{"compound": "Cd2MgSSe2", "space_group": "No. 36", "system": "(010) facet, film 7.3 angstroms in thickness", "method": "GGA-PBEsol", "surface energy σ [J m⁻²]": 0.4}
{"compound": "Pb6STe5", "space_group": "No. 164", "system": "(10-10) facet, film 3.9 angstroms in thickness", "method": "GGA-PBEsol", "surface energy σ [J m⁻²]": 0.5}
{"compound": "polar orthorhombic zirconia", "system": "(110) facet, film 7.3 angstroms in thickness", "experiment": "ZrO2 (phase not stated): mean surface energy = 0.6 J/m²", "method": "HSE", "surface energy σ [J m⁻²]": 1.5}
{"compound": "Co3Fe5", "space_group": "No. 139", "system": "(100) facet, film 4.0 angstroms in thickness", "method": "PET-OMat-S (machine-learned potential)", "surface energy σ [J m⁻²]": 2.4}
{"compound": "NiUSb2", "space_group": "No. 129", "system": "(101) facet, film 7.7 angstroms in thickness", "method": "GGA-PBEsol", "surface energy σ [J m⁻²]": 1.2}
{"compound": "Zn2Cd2KAs3", "space_group": "No. 166", "system": "(11-20) facet, film 10.5 angstroms in thickness", "method": "PET-MAD-S 1.6 (machine-learned potential)", "surface energy σ [J m⁻²]": 0.5}
{"compound": "AgPdSrAs2", "space_group": "No. 129", "system": "(100) facet, film 8.8 angstroms in thickness", "method": "GGA-PBEsol", "surface energy σ [J m⁻²]": 0.9}
{"compound": "ZnCd4SSe4", "space_group": "No. 160", "system": "(11-20) facet, film 4.2 angstroms in thickness", "method": "HSE", "surface energy σ [J m⁻²]": 0.3}
{"compound": "Zr4CoAg", "space_group": "P4/mcc", "system": "(101) surface, 4.1 Å film", "method": "r²SCAN", "surface energy σ [J m⁻²]": 1.7}
{"compound": "Ga2Nb2Ti", "space_group": "No. 127", "system": "(100) facet, film 13.6 angstroms in thickness", "method": "r2SCAN+SOC", "remark": "doubtful: it includes the strain energy of another functional's geometry", "surface energy σ [J m⁻²]": 2.6}
{"compound": "RuIr5", "space_group": "Cmmm", "system": "(100) surface, 7.6 Å film", "method": "rMS-RPBEl", "remark": "doubtful: it includes the strain energy of another functional's geometry", "surface energy σ [J m⁻²]": 3.3}
{"compound": "SrPtAuAl5", "space_group": "Imm2", "system": "(100) surface, 10.3 Å film", "method": "vdW-DF2", "remark": "doubtful: it includes the strain energy of another functional's geometry", "surface energy σ [J m⁻²]": 0.9}